Computed values

| compound | symmetry | theory | result |
|---|---|---|---|
| As1 Sc2 Se1 | R$\bar{3}$m | r²SCAN | net moment 0.00 μB per atom |
| Hg3 S2 Te1 | Cc | r2SCAN+rVV10 | volume 28.4 Å³ per atom |